Computed values

Bi2Se3 (Pnma), -1.6% biaxial strain in the (010) plane
functional: PBE+D3(BJ)
E_strain: 2.895 meV atom⁻¹
⟨σ∥⟩ (tension positive): -1.084 GPa

Se₄SnZr, 2D form, ε_biax = +1% in plane
functional: PET-OMat-S (machine-learned potential)
E_strain: 1.741 meV atom⁻¹
avg. in-plane σ2D (tension > 0): 0.635 N/m

InN₄ScY₂ (Pmmm), +2.25% shear deformation between [100] and [010]
functional: PET-MAD-S 1.6 (machine-learned potential)
E_strain: 2.678 meV atom⁻¹
shearing stress: 2.851 GPa

Mg₂O₆SiTi (R3), -2.4% [112̄0] uniaxial strain
functional: PBEsol
E_strain: 5.467 meV atom⁻¹
tension-positive uniaxial stress: -7.535 GPa

calcium nitride chloride (R3̄m), -3% [0001] uniaxial strain
functional: PBE+D3(BJ)
E_strain: 5.636 meV atom⁻¹
tension-positive uniaxial stress: -3.220 GPa

GeN₈Si₂Sn₃ (C2), +1.5% equibiaxial strain in (001), other strain components zero
functional: SevenNet-l3i5 (machine-learned potential)
E_strain: 6.276 meV atom⁻¹
⟨σ∥⟩ (tension positive): 5.116 GPa

ordered MoS₀.₅Se₁.₅, 2D form, uniaxial ε = +0.8% along the shortest lattice translation
functional: Stillinger-Weber (force field)
E_strain: 0.601 meV atom⁻¹
uniaxial membrane stress (negative in compression): 0.780 N/m

Co₂NiRh (Pmm2), +1.2% [010] uniaxial strain
functional: PET-OMat-S (machine-learned potential)
E_strain: 1.432 meV atom⁻¹
tension-positive uniaxial stress: 3.276 GPa

α-ThSi2-type lanthanum disilicide, +4.5% shear deformation between [110] and [001]
functional: MACE-MPA-0 (machine-learned potential)
E_strain: 6.771 meV atom⁻¹
shearing stress: 2.240 GPa

Sb₂Se₂Te (R3m), (0001) biaxial strain, ε = -2%
functional: PBE+D3
E_strain: 6.248 meV atom⁻¹
⟨σ∥⟩ (tension positive): -1.760 GPa

NbW2S6, sheet, -1% biaxial strain in its plane
functional: MACE-MPA-0 (machine-learned potential)
E_strain: 2.992 meV atom⁻¹
avg. in-plane σ2D (tension > 0): -1.626 N/m

TiWO5 (Pmn21), +0.5% biaxial strain in the (001) plane
functional: PET-OMAD-S (machine-learned potential)
E_strain: 0.531 meV atom⁻¹
⟨σ∥⟩ (tension positive): 1.285 GPa

FeMnNi₆ (P4/mmm), (001) biaxial strain, ε = +1.2%
functional: PET-OMat-S (machine-learned potential)
E_strain: 2.166 meV atom⁻¹
⟨σ∥⟩ (tension positive): 2.514 GPa

GeHf₂O₈Ti (P2), +1.5% [001] uniaxial strain
functional: PBEsol
E_strain: 0.880 meV atom⁻¹
tension-positive uniaxial stress: 1.611 GPa

KYF4 (R-3m), +4.5% shear strain between [0001] and [1-100]
functional: PBE
E_strain: 2.600 meV atom⁻¹
shearing stress: 1.094 GPa

Pt5Ni3Ge2Si6 (Pm), +1.2% uniaxial strain along [100]
functional: PET-OMat-S (machine-learned potential)
E_strain: 0.651 meV atom⁻¹
tension-positive uniaxial stress: 1.180 GPa

AlB2-type yttrium diboride, (0001) biaxial strain, ε = +1%
functional: PET-MAD-S 1.6 (machine-learned potential)
E_strain: 2.600 meV atom⁻¹
⟨σ∥⟩ (tension positive): 3.373 GPa

C₃Si (P4̄m2), (001) biaxial strain, ε = +4.5%
functional: TPSS
E_strain: 53.79 meV atom⁻¹
⟨σ∥⟩ (tension positive): 22.11 GPa

Ti2W5 (Fmmm), -1% uniaxial strain along [100]
functional: EAM (force field)
E_strain: 1.486 meV atom⁻¹
tension-positive uniaxial stress: -2.902 GPa

GeN₂OSi (P2₁), (100) biaxial strain, ε = -2%
functional: LDA
E_strain: 7.214 meV atom⁻¹
⟨σ∥⟩ (tension positive): -4.501 GPa

Ge2Si3 (C2/m), +2.4% biaxial strain in the (001) plane
functional: GFN1-xTB (tight binding)
E_strain: 10.04 meV atom⁻¹
⟨σ∥⟩ (tension positive): 2.831 GPa

CdMgSTe (P3m1), (0001) biaxial strain, ε = +3%
functional: r2SCAN
E_strain: 11.54 meV atom⁻¹
⟨σ∥⟩ (tension positive): 2.116 GPa

Nb₃Te₄ (P6₃/m), +1.5% equibiaxial strain in (0001), other strain components zero
functional: SevenNet-l3i5 (machine-learned potential)
E_strain: 3.731 meV atom⁻¹
⟨σ∥⟩ (tension positive): 1.446 GPa

SnGeSiN4 (Pm), +1% uniaxial strain along [100]
functional: PBEsol
E_strain: 0.461 meV atom⁻¹
tension-positive uniaxial stress: 1.329 GPa

rhombohedral double perovskite Ba₂BiO₆Ta, (0001) biaxial strain, ε = -1.6%
functional: PBEsol
remark: doubtful
E_strain: 5.708 meV atom⁻¹

Ba₄BiSb (I4mm), (001) biaxial strain, ε = -2%
functional: PET-OMat-S (machine-learned potential)
E_strain: 4.570 meV atom⁻¹
⟨σ∥⟩ (tension positive): -0.858 GPa

GeO₆Si₂ (C222), (001) biaxial strain, ε = +3%
functional: PBEsol
E_strain: 9.130 meV atom⁻¹
⟨σ∥⟩ (tension positive): 3.488 GPa

hexagonal germanium dioxide, +1.5% [112̄0] uniaxial strain
functional: PBE
E_strain: 0.449 meV atom⁻¹
tension-positive uniaxial stress: 0.745 GPa

ordered Ta₁.₅Nb₀.₅O₅ (Pm), (010) biaxial strain, ε = -1.2%
functional: SevenNet-l3i5 (machine-learned potential)
E_strain: 7.013 meV atom⁻¹
⟨σ∥⟩ (tension positive): -6.831 GPa

CoGePt₃Si₃ (Pm), +1.5% [100] uniaxial strain
functional: PET-OMat-S (machine-learned potential)
E_strain: 1.420 meV atom⁻¹
tension-positive uniaxial stress: 1.994 GPa

Hf3ZrS6Se2 (Cm), +2.4% biaxial strain in the (100) plane
functional: PBE+D3(BJ)
E_strain: 11.43 meV atom⁻¹
⟨σ∥⟩ (tension positive): 3.440 GPa

HgAs2O6 (P-31m), +2.25% biaxial strain in the (0001) plane
functional: PBE+D4
E_strain: 12.12 meV atom⁻¹
⟨σ∥⟩ (tension positive): 7.155 GPa